S-for-Al substitution at the Σ3 (112)[1-10] STGB of L1_2 Al3Sc, most stable site, solute coverage of 1 atom per 1.64 nm² by r2SCAN -> distance from the S solute to the nearest Sc atom 2.60 Å, distance from the S solute to the nearest Al atom 2.73 Å, q_Bader of the S solute -1.56 e, V_Voronoi of the S solute 17.3 Å^3
the aqueous cleavage of the Si-Si bond of Si(SiH3)F2-SiH3 (a cluster model of silicon) by HF with acetic acid, 3 further explicit waters, etchant at 1 mol/L, its parts already together, associative path by ωB97M-V/SMD//B3LYP-D4 (remark: this method missed its lab check; rough, as its top isn't a saddle; B3LYP-D4 and ωB97M-V disagree, so the saddle may be misplaced) -> maximum Gibbs energy rise from the reactants or any minimum to a later transition state at 25 °C 73.0 kJ/mol, log10 of the pseudo-first-order Eyring rate constant per bond in s⁻¹ at 25 °C and 1 mol/L preassociated etchant 0.0
oxidative attack of HO2⁻ on the Si–Si bond of the SiF3–Si(SiH3)3 cluster model of Si in water, stepwise oxidation mechanism, 3 additional explicit waters, etchant concentration 1 mol/L by r2SCAN-D4/SMD//B3LYP-D4 (remark: this method missed its lab check) -> maximum Gibbs energy rise from the reactants or any minimum to a later transition state at 25 °C 19.8 kJ/mol, base-10 logarithm of the per-bond Eyring rate in s⁻¹ at 25 °C and an etchant concentration of 1 mol L⁻¹ 9.3
Ti2CN (I41/amd), vacancy-assisted ruthenium migration, alloy with ordered site occupancy, diffusing atom at a Ti lattice site, forming a pair with a missing Ti atom by PBEsol on r2SCAN geometries (remark: the same calculation in r2SCAN missed its lab check) -> activation energy for diffusion with a frozen-in vacancy concentration 3.96 eV
amorphous SiO2 with a surface Si-CH3 density of 4.1 nm⁻², etch step (*O)3Si(CH3) + HF(g) + H2O(g) → (*O)2SiF(CH3) + *OH + H2O(g) (HF breaking the Si-O back bond, with H2O as the proton's relay), scission of the 1.66 Å bond at the Si with starting bonds Si-O 1.61, 1.64, 1.66 Å and Si-C 1.84 Å, in-plane cell area 1.45 nm² by HSE06-D3(BJ)//r2SCAN+rVV10 with a CCSD(T) cluster correction (remark: not checked against measurements; a better way to the gas may need less; may include the release of crowding strain; one patch of a glass that a learned potential made; one site of one small amorphous model) -> energy required to desorb the volatile reaction product 0.61 eV
an isolated pair of neutral He and Tl atoms, lowest electronic state found, relative to the separate atoms by scalar-relativistic CCSD(T) (remark: not checked against measurements; lacks spin-orbit coupling, which matters here) -> V(r = 2 Å) 0.737 eV, V(r = 2.2 Å) 0.364 eV, V(r = 2.4 Å) 0.172 eV, V(r = 2.6 Å) 0.075 eV, V(r = 2.8 Å) 0.027 eV
N dangling bond (backed by two Si) near the interface of Si3N4 on the polar faces of GaN, 2.7 Å into the amorphous Si3N4 from interface 1, the Ga face, (0001), of GaN against Si3N4, total charge 0, reaction: N-H + H′2 → N-H′ + HH′ by r2SCAN (remark: one path at one site in one model; the bonds that change differ from those named; more than one step, with one saddle converged; not checked against measurements) -> transition-state energy relative to the isolated neutral passivated site and gas-phase H2 2.11 eV
the aqueous cleavage of the Si-N bond of Si(NH2)2F-NHSiH3 (a cluster model of silicon nitride) by HF2⁻ with NH4⁺, 3 further explicit waters, etchant at 1 mol/L, its parts already together, associative path by PBE0-D3(BJ)/SMD//B3LYP-D4 (remark: this method missed its lab check) -> Gibbs free energy of the third intermediate (adduct) relative to the separated reactants at 25 °C -63.2 kJ/mol, TS4 Gibbs energy ΔG referenced to the separate reactants at 25 °C (transfer of hydrogen) -17.6 kJ/mol, Gibbs free energy of the fourth intermediate (adduct) relative to the separated reactants at 25 °C -21.8 kJ/mol, Gibbs free energy of TS5 (H transfer) relative to the separated reactants at 25 °C -17.9 kJ/mol, ΔG(INT5, adduct) at 25 °C relative to separated reactants -32.1 kJ/mol, relative free energy of TS6 (Si-N scission, 25 °C, isolated reactants = 0) -6.7 kJ/mol
amorphous InGaZnO4 generated with a cooling rate of 3 K/ps, O atom (bonded to 3 In and 1 Ga; 3.98 Å from the defect) at an O vacancy (charge +2; the missing O was bonded to 3 In; nearest metals In at 1.9 Å, In at 2.3 Å, In at 2.3 Å, Ga at 3.0 Å and Ga at 3.5 Å) by r2SCAN (remark: such values missed their lab check; a learned potential made the glass; the sign means little, as η is near 1) -> ¹⁷O QCC (C_Q) -1.88 MHz, electric field gradient asymmetry parameter 0.97
HfF4 on am-Al2O3 with a surface OH concentration of 7.2×10¹⁴ cm⁻², undissociated, 0.90 molecules/nm² by r2SCAN+rVV10 (remark: one small patch, and a learned potential made the glass; the surface is metastable, as it has a lower form; a bond of the surface opens) -> total Bader charge summed over the adsorbate atoms, net of nuclear charge -0.22 e, adsorption-induced change in vacuum level, ΔE_vac 1.14 eV
a free-standing (011) film of 8 cation layers cut from monoclinic (P21/c) Hf0.5Zr0.5O2, Hf and Zr in alternate planes, at -3% biaxial strain, bare by r2SCAN+rVV10 (remark: not checked against measurements) -> mean nearest-neighbor cation–anion distance in cation layer 7 from the face with higher E_vac 2.105 Å, mean nearest-neighbor cation–anion distance in cation layer 8 from the face with higher E_vac 2.055 Å
process H2O + SiH(OH)(GeH3)(SiH3) → Si(OH)2(GeH3)(SiH3) + H2 in the aqueous phase, undissociated solutes at 1 mol L⁻¹ in pure water, no explicit solvent molecules by ωB97M-V/SMD//B3LYP-D4 (remark: checked against only a few measurements) -> ΔG of reaction (25 °C) -75.5 kJ/mol, ΔE_rxn (electronic) -62.4 kJ/mol